First-principles data

[MACE-MPA-0 (machine-learned potential)] Sr3Sc4O9 (R-3): bulk modulus = 129 GPa